First-principles data

Formula  Symmetry  System  Functional  Remark  Result
amorphous SiO2 surface with an OH density of 4.1 nm⁻²  -  reaction MoF6 → MoF5* + F* at a full inhibitor layer of ethanol (bound by EtOH + OH* → C2H5O* + H2O; 3.4 per nm²), 1.45 nm² cell  HSE06-D3(BJ)//r²SCAN+rVV10  not checked against measurements; one patch of a glass that a learned potential made; the slab has a lower form  transition-state energy referenced to the reactants at infinite separation 0.48 eV; activation barrier from the adsorbed state 0.89 eV; reaction energy from the separated reactants to the adsorbed products -0.04 eV
shorted FeCAP made of (001)-oriented Pca21 Hf0.5Zr0.5O2 and W(110) electrodes  -  8 cation planes thick, ordered alloy, bcc W strained to fit the film, abrupt single-domain model, polarization counted from cubic fluorite, with 1/2 N added for each outermost cation at its top interface, polarized away from the top interface, at the interface that the polarization points away from  r²SCAN+rVV10  not checked against measurements  signed distance from the film's outermost cation plane to its outermost oxygen atom (outward positive) 1.62 Å
H-atom loss on electron ionization of gaseous CH2ClCH2Cl (products: CH2ClCHCl⁺ + H + 2 e⁻)  -  parent molecule: 1,2-dichloroethane  CCSD(T)//ωB97X-D3(BJ)  -  thermodynamic threshold energy at 0 K 12.32 eV
amorphous mixed oxide of indium, gallium and zinc in the atomic proportions 1:2:1  -  O atom (neighbours Ga at 1.88 Å (which has 4 O), Zn at 1.91 Å (3 O), Zn at 1.99 Å (5 O); 3.06 Å from the defect) at an O vacancy (charge +1; the missing O was bonded to 1 In, 1 Ga and 1 Zn; nearest metals In at 1.9 Å, Zn at 2.0 Å, Ga at 2.6 Å, Ga at 3.7 Å and Ga at 3.9 Å)  HSE06 on r²SCAN geometries  a learned potential made the glass; this form is never the stable one in HSE06  s contribution to the local spin moment in the PAW sphere 0.008 electrons; np↑ − np↓ within the atomic PAW sphere 0.100 electrons
reaction AlH3(N(CH3)3)* → AlH2(N(CH3)3)* + H* on Ru(0001) precovered with 13.8 Al per nm²  -  1.02 nm² cell  rev-vdW-DF2  this method missed its lab check on clean surfaces' barriers; an adsorbed state may be short-lived; the surface itself rearranges; no saddle, as the path falls straight to the products; further bonds break past the saddle; the top lies below the separated reactants or products  ΔE_max of the proposed path vs. adsorbed reactant -0.02 eV
pristine W(110)  -  reaction [C2H3O2]* + Mo(C6H6)2 → [C2H3O2]Mo(C6H6)* + C6H6 at a full inhibitor layer of acetic acid (bound by AcOH → C2H3O2* + ½ H2; 7.4 per nm²), less one molecule per cell,, 1.48 nm² cell  rev-vdW-DF2//r²SCAN+rVV10  not checked against measurements; a lower path may exist; a structure isn't fully relaxed; from a constrained structure, not a true saddle; the top may be a constrained point on the way into the layer; the true top may be higher  transition-state energy referenced to the reactants at infinite separation 2.98 eV
hydroxylated m-ZrO2(-111) with 4.5 bridging OH/nm²  -  reaction MoCl5 → MoCl4* + Cl*, 1.33 nm² cell  r²SCAN+rVV10  this method missed its lab check on barriers; an unconfirmed saddle; includes a rearrangement of the surface; other bonds change too; the saddle may be that of another motion  activation barrier from the adsorbed state 0.39 eV
clean (110) surface of molybdenum in comparison with amorphous HfO2 bearing 6.7 OH per square nanometer  -  initial uptake of MoCl5 after the inhibitor butylphosphonic acid (100 Pa; a layer with a one-molecule gap in each cell wherever it stays), precursor at 10 Pa  transition-state theory on optB88-vdW//r²SCAN+rVV10 (no better than guessing on published processes)  r2SCAN+rVV10 missed its lab check on sticking probabilities; first steps on ideal surfaces, not a film's selectivity; one patch of a glass that a learned potential made; this approach missed its lab check on selectivity; uptake on HfO2 is rough  log10[uptake rate on Mo(110) / uptake rate on HfO2] at 250 °C 0.0
CuSn3Zr5  P6_3/mcm  r2SCAN structure  r2SCAN  -  ρλ along the a axis at constant λ 35.6 ×10⁻¹⁶ Ω m²; ρ₀λ product along c (constant mean free path approximation) 11.0 ×10⁻¹⁶ Ω m²; resistivity-mean free path product ρλ in the constant-λ approximation (from the orientationally averaged conductivity) 20.4 ×10⁻¹⁶ Ω m²
the reaction CH3OH* → CH3* + OH* on Si-terminated TaSi2(10-12)  -  -  harmonic transition-state theory on RPBE//rev-vdW-DF2  a structure isn't fully relaxed; a lower path, on which other bonds change too, may exist  decadic logarithm of the forward rate coefficient in s⁻¹ at 200 °C 3.0; decadic logarithm of the forward rate coefficient in s⁻¹ at 300 °C 5.0; decadic logarithm of the forward rate coefficient in s⁻¹ at 400 °C 6.3; log10(k_rev/s⁻¹) at 300 °C, per site at unit coverages -7.8; log10 of the fraction of gas-phase collisions with the surface that lead to reaction at 300 °C -11.6
Si(311) surface  Fd-3m  18.0 Å slab, with a stepped cut in a cell of 7.69 × 13.33 Å at 73°, on one of the slab's two faces, for the Si atom 0.97 Å below the outermost atom  r2SCAN  -  q_Bader -0.18 e; minimum Si-Si distance 2.281 Å
a-Ga2O3  -  Ga atom (bonded to 5 O; 2.77 Å from the defect) at interstitial H (charge +1; as a hydroxyl; nearest metals Ga at 2.3 Å, Ga at 2.4 Å, Ga at 2.4 Å, Ga at 2.8 Å and Ga at 3.0 Å)  LAK on r²SCAN geometries  such values missed their lab check; a learned potential made the glass  quadrupole interaction constant C_Q of the ⁷¹Ga nucleus -12.8 MHz